Computed values

crystal  symmetry  system  functional  remark  result
PtCu3  P4/nmm, No. 129  ε_biax = +1.2% in the (001) plane  TM  -  density of states within about 0.2 eV of the Fermi level 0.492 states/eV per atom
Zr2InN  P63/mmc  -  HISS  -  density of states within about 0.2 eV of the Fermi level 0.339 states/eV per atom
Ti3Pd5  P4/mmm, No. 123  +2.4% [100] uniaxial strain, lateral dimensions fixed  optB88-vdW  -  density of states within about 0.2 eV of the Fermi level 0.711 states/eV per atom
Sc5In4Ge  P4/mmm, No. 123  ε_biax = +3% in the (110) plane  TM  -  density of states within about 0.2 eV of the Fermi level 1.102 states/eV per atom
NiAs-type niobium monosulfide  P63/mmc, No. 194  -2.25% uniaxial strain parallel to [11-20]  PBEsol  -  density of states within about 0.2 eV of the Fermi level 0.646 states/eV per atom; mean Fermi velocity 5.311 10⁵ m/s; energy relative to the unstrained cell 3.472 meV/atom; uniaxial stress, positive in tension -3.649 GPa
Ti3Co7  C2/m, No. 12  -  LAK  -  density of states within about 0.2 eV of the Fermi level 0.743 states/eV per atom
PdCo2Sn4  C2/m, No. 12  -  PBEsol  -  density of states within about 0.2 eV of the Fermi level 0.652 states/eV per atom; shear modulus (Hill average) 52.63 GPa; Young's modulus (Hill average) 137.8 GPa; Poisson's ratio (Hill average) 0.309; longitudinal speed of sound in a polycrystal 4.577 km/s; transverse speed of sound in a polycrystal 2.404 km/s
Nb4GaC2P  P-6m2, No. 187  -  LDA+SOC  -  density of states within about 0.2 eV of the Fermi level 0.377 states/eV per atom
YAg3Al2  Cmmm  -  BLYP  -  density of states within about 0.2 eV of the Fermi level 0.407 states/eV per atom
Ta7Mo  I4/mmm, No. 139  -  WC  -  density of states within about 0.2 eV of the Fermi level 1.209 states/eV per atom
Ba2CaRuSe6  I4/m, No. 87  ε_biax = -2.4% in the (001) plane  PBEsol  -  density of states within about 0.2 eV of the Fermi level 0.599 states/eV per atom; largest spin moment on one atom 0.000 μB; energy relative to the unstrained cell 14.29 meV/atom; mean in-plane stress, positive in tension -3.928 GPa
V3Pd  Pm-3m, No. 221  -  LAK  -  density of states within about 0.2 eV of the Fermi level 1.558 states/eV per atom; mean Fermi velocity 2.711 10⁵ m/s
Ti3S3Se2Te  P3m1, No. 156  -  r²SCAN+rVV10  -  density of states within about 0.2 eV of the Fermi level 0.288 states/eV per atom
Pd3Ag2Sb  Cmmm, No. 65  -  HSE06  -  density of states within about 0.2 eV of the Fermi level 0.361 states/eV per atom
PbNbS3  Pm-3m  -  r²SCAN+SOC  -  density of states within about 0.2 eV of the Fermi level 0.501 states/eV per atom
Y4CNS2  P2/m  -  PBEsol  -  density of states within about 0.2 eV of the Fermi level 0.210 states/eV per atom
V6CrGe  Pm-3, No. 200  pressurized to 9 GPa  TPSS  -  density of states within about 0.2 eV of the Fermi level 0.792 states/eV per atom
Zr2TiZn3  P4/mmm, No. 123  -  r2SCAN  -  density of states within about 0.2 eV of the Fermi level 0.307 states/eV per atom
Sc5Sb4S  Immm, No. 71  -2.4% [010] uniaxial strain, lateral dimensions fixed  PBEsol  -  density of states within about 0.2 eV of the Fermi level 0.273 states/eV per atom; energy relative to the unstrained cell 8.267 meV/atom; uniaxial stress, positive in tension -4.907 GPa
HfPd2Cu  P4/mmm, No. 123  -  WC  -  density of states within about 0.2 eV of the Fermi level 0.314 states/eV per atom; mean Fermi velocity 6.210 10⁵ m/s
ordered Hf0.5Ti0.5MoN  Pm, No. 6  under +4.5% shear between [001] and [010]  PBEsol  -  density of states within about 0.2 eV of the Fermi level 0.453 states/eV per atom; energy relative to the unstrained cell 13.11 meV/atom; shear stress 7.410 GPa
Ni5GaP  P4/mmm, No. 123  ε_biax = -1.6% in the (100) plane  HSE06  -  density of states within about 0.2 eV of the Fermi level 0.098 states/eV per atom; energy relative to the unstrained cell 5.851 meV/atom; mean in-plane stress, positive in tension -5.272 GPa
ordered SbGaS0.5Se2.5  P-3m1, No. 164  -0.5% uniaxial strain parallel to [11-20]  HSE06+D3(BJ)  -  density of states within about 0.2 eV of the Fermi level 0.094 states/eV per atom
NbAuMg  P63/mmc  -  SCAN  -  density of states within about 0.2 eV of the Fermi level 0.769 states/eV per atom
HfTi2Cr2N5  R-3m  -  LDA  not the ground state  density of states within about 0.2 eV of the Fermi level 0.451 states/eV per atom; largest spin moment on one atom 2.219 μB
B1 chromium monocarbide  -  -  PBEsol  -  density of states within about 0.2 eV of the Fermi level 1.083 states/eV per atom; mean Fermi velocity 2.699 10⁵ m/s; spin polarisation near the Fermi level 42.30 %; largest spin moment on one atom 0.773 μB; shear modulus (Hill average) 139.9 GPa; Young's modulus (Hill average) 357.2 GPa
Ta5Mn4Ni  P4/mmm, No. 123  pressurized to 4 GPa  r2SCAN  -  density of states within about 0.2 eV of the Fermi level 0.561 states/eV per atom
FeCo8  I4/mmm, No. 139  +1.6% uniaxial strain parallel to [100]  r2SCAN  -  density of states within about 0.2 eV of the Fermi level 0.692 states/eV per atom; spin polarisation near the Fermi level -64.43 %; largest spin moment on one atom 2.825 μB
antiperovskite Sc3InN  Pm-3m  +1.5% uniaxial strain along [001]  TPSS  -  density of states within about 0.2 eV of the Fermi level 0.495 states/eV per atom; energy relative to the unstrained cell 1.834 meV/atom; uniaxial stress, positive in tension 2.930 GPa
Mg2Sc2Co  I4/mmm, No. 139  pressurized to 8 GPa  BEEF-vdW  doubtful  density of states within about 0.2 eV of the Fermi level 0.504 states/eV per atom
La5SbBi4  I4/m, No. 87  -  BEEF-vdW  -  density of states within about 0.2 eV of the Fermi level 0.115 states/eV per atom
Ti3Cu  Pm-3m, No. 221  (110) in-plane biaxial strain of +1%, no out-of-plane cell relaxation  WC  -  density of states within about 0.2 eV of the Fermi level 1.698 states/eV per atom; mean Fermi velocity 1.619 10⁵ m/s